Calculated properties

Within r2SCAN+rVV10, the band of the O-C stretch of CH3 bonded to O (the 2nd highest in wavenumber of 3 such; one mode per cell) at the reacting site after the step O-H* + Hf(OMe)4 → O-Hf(OMe)3* + MeOH on α-cristobalite SiO2(101) with 4.9 single silanols per nm² (1.6 nm² cell) (remark: such values missed their lab check in r2SCAN+rVV10; the product may have lower forms) is found to have a harmonic wavenumber of 1111 cm-1.
Within PBEsol, the band of the bend of SiH bonded to three Si (2 modes per cell) at the reacting site after the step PH3(g) → PH2* + H* (at the two atoms of one dimer (bare Si and bare Si)) on bare Si(001)-2×1 (simulation cell of 2.4 nm²) (remark: the product may have lower forms) is found to have a harmonic wavenumber (intensity-weighted mean) of 587 cm-1.
The band of the antisymmetric Hf-O stretch of O bonded to three Hf (mixed with the skeletal bend at Hf bonded to seven O; one mode per cell) at the reacting site after the step HfCl4 → HfCl3* + Cl* on (-111)-oriented monoclinic HfO2 with a bare surface (simulation cell of 1.3 nm²) was studied in r2SCAN+rVV10 (remark: such values missed their lab check in r2SCAN+rVV10; the product may have lower forms), where its harmonic wavenumber equals 698 cm-1.
The band of the scissor of CH2 bonded to C and N (mixed with the umbrella of CH3 bonded to N; the lower in wavenumber of 2 such; one mode per cell) at the reacting site after the step Hf(NEtMe)4 → Hf(NEtMe)3* + NEtMe* on Si3N4(0001) (β phase, clean surface) (simulation cell of 1.5 nm²) was studied in PBEsol (remark: such values missed their lab check in r2SCAN+rVV10; the product may have lower forms), where its harmonic wavenumber equals 1369 cm-1.
The band of the antisymmetric deformation of CH3 bonded to O (mixed with the antisymmetric deformation of CH3 bonded to C; 2 modes per cell) at the reacting site after the step O-H* + Hf(MeCp)2Me(OMe) → O-Hf(MeCp)2(OMe)* + CH4 on hydroxylated α-Al2O3(0001), with 15.3 bridging OH per nm² (1.4 nm² cell) was studied in rev-vdW-DF2 (remark: such values missed their lab check in r2SCAN+rVV10; the product may have lower forms), where its harmonic wavenumber (intensity-weighted mean) equals 1435 cm-1.